Simulation summary

| Crystal | Space group | System | Theory | Remark | Result |
|---|---|---|---|---|---|
| nordenskiöldine (CaSn(BO3)2) | - | (10-14) surface plane, on: cation | DFT (r2SCAN) | with the H2O split | Ead of H2O on a metal(loid) cation -1.36 eV; adsorption energy difference (H2O minus NH3) at a metal or metalloid cation site 0.16 eV |
| stannite-type Cu2HgSiTe4 | - | (102) surface plane | DFT (r2SCAN) | - | surface energy σ 0.3 J m-2 |
| rhombohedral Ir2Nb9N8 (iridium niobium nitride) | #160 | - | DFT (r2SCAN) | - | ΔHf -1.1 eV atom⁻¹ |
| orthorhombic TiMoCo2Si2 (titanium molybdenum cobalt silicide) | #31 | - | DFT (r2SCAN) | - | average formation energy E_f for a vacancy set 2.53 eV |
| orthorhombic ZnAlPSe | #31 | - | DFT (r2SCAN) | - | density 3.90 g/cm^3; signed distance to the hull of all other phases (positive above) 13 meV/atom; cohesive energy (E_coh) 3.53 eV atom⁻¹ |
| monoclinic Ac2GaN3 (actinium gallium nitride) | #15 | - | DFT (r2SCAN) | - | density 9.21 g/cm^3; signed distance to the hull of all other phases (positive above) -71 meV/atom; cohesive energy (E_coh) 5.19 eV atom⁻¹ |
| rhombohedral MgHfGe3O9 | #148 | - | r2SCANh | - | net spin moment 0.0 μB/atom |
| trigonal Li4PtAg4Sn3 intermetallic | #156 | - | DFT (r2SCAN) | - | bulk modulus B0 74 GPa |